First-principles data

| formula | symmetry | system | method | remark | result |
|---|---|---|---|---|---|
| Pt3HgIn2 | P4/mmm | +3% biaxial strain in the (001) plane | BEEF-vdW | doubtful: it relaxed to a cell whose proportions differ from the given one's by over 8% | volume 19 Å³/atom |
| CuPd3Mg4 | Cmmm, no. 65 | - | LDA | - | density of states within about 0.4 eV of the Fermi level 0.355 states/eV per atom |
| Sr2CuO2I | R-3m | -2.4% biaxial strain in the (0001) plane | r2SCAN | - | volume 23 Å³/atom |
| AlNaSTe | I2_12_12_1, no. 24 | - | r2SCAN | doubtful: it includes the strain energy of another functional's geometry | formation energy -1.1 eV/atom |
| Mo2TaSe6 | Cm, no. 8 | - | r2SCAN+D3(BJ) | - | shortest distance from Se to its first shell of neighbours 2.515 Å; longest distance from Se to its first shell of neighbours 2.582 Å |
| AgSi2Bi2As | Cc, no. 9 | - | r2SCAN | - | density of states within about 0.4 eV of the Fermi level 0.219 states/eV per atom |
| B6NP5 | Pmm2, no. 25 | - | r2SCAN | - | hole mass (harmonic mean over directions) 0.280 m_e; median energy of the optical transitions 6.672 eV |
| Pd7Ta | Fm-3m, no. 225 | - | PBEsol | - | volume 15 Å³/atom |
| C7H7ClO4 | P-1 | +4.5% biaxial strain in the (010) plane, other dimensions held | DSH | - | calculated band gap 6.0 eV |
| Fe9Hf2Sc | R-3m, no. 166 | - | OFR2 | - | density of states within about 0.4 eV of the Fermi level 0.776 states/eV per atom; spin polarisation near the Fermi level 1.68 %; largest spin moment on one atom 2.389 μB |
| ordered GeSe0.5Te0.5 | P2_1/m, no. 11 | [100], [010] shear strain component = +1.12% | GW (G₀W₀@PBE) | doubtful: the step to a band edge, which was taken from another method's bands, may not hold here | calculated band gap 0.4 eV |
| Sn3TiS7Se | R3m, no. 160 | - | PBEsol | - | volume 23 Å³/atom |
| InAl4P2As3 | Imm2 | on the lattice of InGa4P2As3 | HSE06 | - | calculated band gap 1.7 eV |
| CuAg | P2_1/m, no. 11 | uniaxial strain ε = +1.5% along [001] | r2SCAN | - | volume 15 Å³/atom |
| americium dioxide | Fm-3m, no. 225 | - | PBEsol | - | lowest optical phonon at the zone centre (negative if imaginary) 336.3 cm⁻¹ |
| Zn2CuPdEu4 | P-6m2, no. 187 | - | HSE06+D3(BJ) | - | calculated band gap 0.0 eV |
| HfClI3 | P6_3mc, no. 186 | - | LDA | - | calculated band gap 2.6 eV |
| Ca2MgO2I2 | C2/m | - | SevenNet-0 (machine-learned potential) | - | formation energy -2.3 eV/atom |
| CuLuO2 | R-3m, no. 166 | uniaxial strain ε = -2.4% along [1-100] | HSE06 | - | volume 15 Å³/atom |
| Sc3Sb2Te | P-3m1 | - | HSE06 | - | density of states within about 0.2 eV of the Fermi level 0.315 states/eV per atom; shear modulus (Hill average) 42.66 GPa; Young's modulus (Hill average) 106.3 GPa; elastic constant C11 124.1 GPa; elastic constant C12 37.35 GPa; elastic constant C13 49.02 GPa |
| bismuth antimonate | I4_1/amd, no. 141 | lattice parameters set to BiVO4 values | PET-MAD-S 1.6 (machine-learned potential) | - | elastic constant C44 26.79 GPa; Poisson's ratio (Hill average) 0.425; longitudinal speed of sound in a polycrystal 5.529 km/s; transverse speed of sound in a polycrystal 1.992 km/s; elastic Debye temperature 277.8 K |
| R-niobium pentoxide | C2/m, no. 12 | -1% isotropic strain within the (010) plane | PBEsol | - | hole mass (harmonic mean over directions) 1.915 m_e; energy relative to the unstrained cell 2.877 meV/atom; mean in-plane stress, positive in tension -3.077 GPa |
| CaCd2P2 | P-3m1 | -2% biaxial strain in the (0001) plane | PBEsol | doubtful | mean electronic relative permittivity 11.90; long-wavelength refractive index (mean over directions) 3.449 |
| FeBaSeO6 | P312, no. 149 | - | mBEEF | doubtful | hole mass (harmonic mean over directions) 3.024 m_e |
| Al2PSb | P3m1 | - | r2SCAN | - | formation energy -0.4 eV/atom |
| PbPdCl6 | R-3m, no. 166 | - | BEEF-vdW | doubtful: it relaxed to a cell whose proportions differ from the given one's by over 8% | volume 31 Å³/atom |
| TaNbO5 | Pmc21 | - | PBEsol | - | formation energy -2.7 eV/atom |
| ordered FeSi0.25Ge0.75 | Im-3m, no. 229 | - | TASK | doubtful | density of states within about 0.2 eV of the Fermi level 0.252 states/eV per atom |
| Tb3TlRb2S6 | C2/m, no. 12 | under an applied pressure of 1 GPa | MACE-MPA-0+D3(BJ) (machine-learned potential) | - | volume 26 Å³/atom |
| HgPdCs2Br6 | I4/mmm, no. 139 | -3% [100] uniaxial strain, lateral dimensions fixed | GLLB-SC | - | calculated smallest direct gap 2.620 eV |
| CdK2Si | Cmcm, no. 63 | - | PBEsol | doubtful: the gap is so narrow that the bands may be crossed or inverted | calculated band gap 0.1 eV |
| AlCo3Rh3Ta | Amm2, no. 38 | - | PBEsol | - | lowest optical phonon at the zone centre (negative if imaginary) 92.77 cm⁻¹ |